* rhombohedral CrLi$_2$O$_4$V [R$\bar{3}$m]: r2SCAN+U theoretical minimum direct energy gap 1.49 eV
* tetragonal Cu$_2$GaISe$_2$ [P$\bar{4}$m2]: HSE theoretical minimum direct energy gap 0.98 eV